Calculated properties

AlAsTe (space group Pnma) by vdW-DF3-opt2 => enthalpy of formation -0.29 eV atom⁻¹
RhCeSi3(100) slab (space group I4mm) by r2SCAN => specific surface energy 1.27 J/m^2
Co2AsTe2 (space group P63/mmc) by PBEsol => incompressibility 74 GPa
ZrTl2I6 (space group R-3) by HSE06 => calculated lowest direct bandgap 2.58 eV, calculated band gap including spin-orbit coupling 2.31 eV
Th3GeTe2 (space group Fddd) by r2SCAN+rVV10 => calculated energy gap 0.00 eV
WAl16Ga8In7O48 (space group C2) by r2SCAN => ρ 4.93 g cm⁻³, energy relative to competing phases 133 meV per atom, cohesive energy (E_coh) 5.53 eV atom⁻¹
Ti3NbO (space group Pm-3m) by r2SCAN => net spin moment 0.00 μB/atom
CuHg2InSe4 (space group I-42m) by r2SCAN+rVV10 => volume 26.5 A^3/atom
RhNd2Si3 (space group P6/mmm) by r2SCAN+rVV10 => enthalpy of formation -0.99 eV atom⁻¹
Er2Te4O11 (space group C2/c) by r2SCAN => enthalpy of formation -2.02 eV atom⁻¹
Al2Co3Si (space group P4/mmm), compare: elements by RPBE => RPBE equilibrium volume 11.58 A^3/atom, E_form (GGA-RPBE) -0.535 eV atom⁻¹, maximum local magnetic moment (RPBE) 0.57 μB
SrZnAl (space group C2/m), (001) surface by RPBE (remark: on (001), next to Al, Sr and Zn) => activation barrier E_a for dissociating gaseous N2 on the surface, calculated with the RPBE functional 0.79 eV, ΔE‡(N2* dissociation, RPBE) 0.92 eV, E_TS for N2 dissociation in RPBE 0.79 eV
Pd3Se8(10-11) slab (space group R-3) by RPBE => RPBE-calculated oxygen adsorption energy ΔE_O* 1.89 eV, CO adsorption energy (RPBE) -0.03 eV, DFT-RPBE adsorption energy of atomic oxygen minus that of CO 1.927 eV
SrAl4O7 (strontium dialuminate) (space group C2/c) by a fit to the RPA's screening (on r2SCAN's bands) => screening wavenumber 1.36 Å⁻¹
MgAg2SiSe4 (space group Pc) by r2SCAN+rVV10 => ρ 4.90 g cm⁻³, energy relative to competing phases 30 meV per atom, cohesive energy (E_coh) 3.57 eV atom⁻¹
1T-titanium ditelluride (space group P-3m1) by r2SCAN+D4 => enthalpy of formation -0.83 eV atom⁻¹ [experiment: formation enthalpy -50.9 kcal/mol]